Relaxed structures from a DFT study of F on O's site next to Li on Ga's site in Ga2O3 (C2/m); on the Ga site with 4 O at a mean 1.84 Å and the O site with 3 Ga at a mean 1.91 Å

They can include metastable forms, forms that only their symmetry keeps from distorting, and reference structures, such as a clean host or a free molecule. Many lattices were held, and may come from another functional. Learned potentials proposed many of the starting structures, and made any amorphous part.

A supercell with the defect (1 F, 67 Ga, 1 Li and 101 O atoms, charge +1, net moment 2 μB), relaxed in HSE06:
170
Lattice="-3.3507 -4.5598 -11.2842 -1.3888 -12.1593 5.641 -10.8679 6.0797 -5.6454" pbc="T T T"
Ga -13.531 1.513 -15.271
O -13.075 -4.556 -13.489
O -13.071 -1.512 -13.496
O -13.063 1.521 -13.496
Ga -10.188 -3.028 -12.925
Ga -10.177 0.005 -12.945
O -9.195 -1.516 -12.643
Ga -13.445 -6.076 -12.352
O -9.244 -4.551 -12.442
Ga -13.428 -3.025 -12.346
Ga -13.407 0.004 -12.333
O -5.349 -4.523 -11.657
O -11.568 -6.078 -11.645
O -11.546 -3.037 -11.648
O -11.515 -0.001 -11.647
O -7.35 -6.084 -11.01
O -13.608 -7.597 -10.929
O -13.613 -4.557 -10.926
O -7.425 -3.033 -10.913
O -13.572 -1.519 -10.922
Ga -11.759 -7.598 -10.278
Ga -11.764 -4.557 -10.276
Ga -11.675 -10.641 -10.244
Ga -5.583 -6.081 -10.243
Ga -5.542 -3.048 -10.243
Ga -11.679 -1.52 -10.241
Ga -11.68 1.514 -10.24
O -9.761 -7.614 -10.028
O -9.764 -4.55 -10.021
O -3.658 -6.08 -9.917
O -9.761 -1.529 -9.9
O -9.77 1.513 -9.913
Li -8.631 -6.082 -9.699
Ga -8.723 -9.148 -9.625
Ga -8.727 -3.019 -9.616
Ga -8.781 -0.001 -9.619
O -12.013 -12.154 -9.08
O -11.995 -9.102 -9.093
O -5.904 -7.605 -9.079
O -11.984 -6.078 -9.104
O -5.905 -4.558 -9.073
O -12.001 -3.057 -9.087
O -5.905 -1.528 -9.075
O -12.022 -0.007 -9.078
O -12.003 3.037 -9.088
O -8.327 -12.171 -7.855
O -8.344 -9.097 -7.845
F -8.348 -6.077 -7.841
O -8.338 -3.065 -7.836
O -8.308 -0.004 -7.846
Ga -5.455 -10.633 -7.312
Ga -11.559 -9.116 -7.314
Ga -5.438 -7.595 -7.314
Ga -11.562 -6.077 -7.324
Ga -5.43 -4.555 -7.309
Ga -11.562 -3.04 -7.309
Ga -5.441 -1.522 -7.303
Ga -11.559 -0.006 -7.305
Ga -11.539 3.027 -7.313
O -10.537 -7.588 -7.104
O -10.536 -4.566 -7.1
O -4.473 -12.156 -7.024
O -10.574 -10.634 -7.018
O -4.464 -9.117 -7.012
O -4.453 -6.077 -7.006
O -4.448 -3.037 -7.005
O -10.568 -1.528 -7.013
O -10.553 1.504 -7.023
O -10.56 4.556 -7.036
Ga -8.669 -13.697 -6.693
Ga -8.669 -10.663 -6.696
Ga -2.531 -3.037 -6.699
Ga -8.663 -1.504 -6.686
Ga -8.655 1.52 -6.683
Ga -8.688 -7.659 -6.599
Ga -8.686 -4.5 -6.592
O -6.784 -13.675 -6.011
O -6.794 -10.625 -6.011
O -12.894 -9.112 -6.022
O -6.801 -7.577 -6.028
O -12.891 -6.079 -6.029
O -6.796 -4.575 -6.019
O -6.781 -1.535 -5.993
O -6.778 1.516 -5.995
O -8.836 -12.159 -5.282
O -8.841 -9.124 -5.266
O -8.846 -6.073 -5.311
O -2.695 -4.554 -5.277
O -8.83 -3.029 -5.25
O -2.693 -1.519 -5.295
O -8.819 -0.013 -5.264
O -8.824 3.037 -5.271
Ga -6.961 -12.167 -4.594
Ga -6.945 -9.129 -4.583
Ga -13.067 -7.605 -4.607
Ga -6.922 -6.075 -4.599
Ga -6.929 -3.025 -4.574
Ga -6.938 0.001 -4.583
Ga -6.939 3.038 -4.586
O -5.033 -15.202 -4.267
O -5.055 -12.157 -4.273
O -5.045 -9.106 -4.274
O -11.143 -7.604 -4.319
O -5.025 -6.074 -4.272
O -11.148 -4.56 -4.318
O -5.035 -3.047 -4.268
O -11.166 -1.515 -4.273
O -5.038 -0.001 -4.268
O -11.151 1.518 -4.27
Ga -4.072 -13.675 -3.977
Ga -4.08 -10.636 -3.977
Ga -10.184 -9.128 -3.961
Ga -4.041 -7.596 -3.981
Ga -10.181 -6.082 -3.982
Ga -4.032 -4.556 -3.975
Ga -10.195 -3.033 -3.967
Ga -4.044 -1.522 -4.013
Ga -10.172 0.001 -3.98
Ga -10.18 3.048 -3.987
O -7.291 -7.59 -3.45
O -7.291 -10.642 -3.434
O -7.268 -4.551 -3.432
O -7.233 -1.517 -3.387
O -7.265 1.51 -3.415
O -3.579 -13.674 -2.216
O -3.589 -10.639 -2.214
O -9.702 -9.12 -2.201
O -3.584 -7.598 -2.209
O -9.71 -6.082 -2.219
O -3.626 -4.535 -2.192
O -9.721 -3.038 -2.206
O -3.622 -1.523 -2.248
O -3.629 1.488 -2.192
Ga -6.831 -10.644 -1.658
Ga -6.83 -7.604 -1.67
Ga -6.838 -4.574 -1.651
Ga -6.835 -1.52 -1.602
O -5.842 -12.163 -1.371
O -5.842 -9.122 -1.383
O -5.844 -6.085 -1.372
O -11.962 -4.553 -1.4
O -5.894 -3.052 -1.168
Ga -3.926 -12.158 -1.055
Ga -3.929 -9.118 -1.051
Ga -3.924 -6.073 -1.053
Ga -10.071 -4.569 -1.058
Ga -10.048 -7.6 -1.041
Ga -3.894 -3.002 -1.013
Ga -3.896 -0.046 -1.013
O -2.031 -9.132 -0.374
O -8.163 -7.596 -0.364
O -2.034 -6.092 -0.37
O -8.193 -4.563 -0.371
O -1.993 -3.085 -0.373
O -4.091 -10.648 0.36
O -4.091 -7.608 0.355
O -10.223 -6.081 0.36
O -4.07 -4.573 0.364
Ga -2.204 -10.641 1.036
Ga -2.21 -7.596 1.042
Ga -2.183 -4.557 1.036
O -6.418 -9.128 1.369
O -6.407 -6.077 1.373
Ga -5.429 -10.648 1.664
Ga -5.432 -7.61 1.652
O -2.522 -12.164 2.19
O -2.545 -9.125 2.194
O -2.557 -6.075 2.198
Ga -2.071 -12.162 3.969
Ga -2.102 -9.122 3.973
